Calculated properties

- the reaction Ir(Me-amd)(CO)2* → Ir(CH3NC(CH3)NCH2)(CO)2* + H* on Ir(111) precovered with 7.4 O per nm², 1.61 nm² cell, Me-amd: N,N'-dimethylacetamidinate: harmonic transition-state theory on optB88-vdW//rev-vdW-DF2 (remark: the same calculation in rev-vdW-DF2 missed its lab check on clean surfaces' barriers; may be too fast, as any rise to the separated fragments isn't counted) log₁₀ of the forward rate constant k_f (s⁻¹) at 200 °C 9.0, log₁₀ of the forward rate constant k_f (s⁻¹) at 300 °C 10.0, log₁₀ of the forward rate constant k_f (s⁻¹) at 400 °C 10.7, log10 of the reactive sticking coefficient at 300 °C, neglecting site blocking by the layer 0.0
- the reaction NH3* → NH2* + H* on Ru(10-15) precovered with 2.2 tmm per nm², 1.35 nm² cell, tmm: trimethylenemethane: harmonic transition-state theory on RPBE//rev-vdW-DF2 (remark: the layer rearranges into a lower form than its reference; the layer has a lower arrangement that the search missed; counts from the reactant's rearranged layer; the top may be too high, as its layer is in a higher form than the reactant's; the search may have missed a lower arrangement of the layer) log₁₀ of the forward rate constant k_f (s⁻¹) at 200 °C 7.7, log₁₀ of the forward rate constant k_f (s⁻¹) at 300 °C 8.6, log₁₀ of the forward rate constant k_f (s⁻¹) at 400 °C 9.3
- surface reaction NH3* → NH2* + H* on the (111) face of rhodium at an initial methylcyclopentadienyl (MeCp) coverage of 1.9 nm⁻², surface cell area 1.57 nm²: harmonic transition-state theory on RPBE//rev-vdW-DF2 log₁₀ of the forward rate constant k_f (s⁻¹) at 200 °C 2.3, log₁₀ of the forward rate constant k_f (s⁻¹) at 300 °C 4.2, log₁₀ of the forward rate constant k_f (s⁻¹) at 400 °C 5.5, log10 of the site-normalized backward rate constant in s⁻¹ at unit coverages, 300 °C 5.3, log10 of the reactive sticking coefficient at 300 °C, neglecting site blocking by the layer -10.2